1. ZrGe2O6 (No. 162), element: O: r2SCAN meta-GGA avg. screening shift (O 1s) 1.79 eV
2. BaSr2(AsO4)2 (No. 166), element: O: r2SCAN meta-GGA avg. screening shift (O 1s) 2.09 eV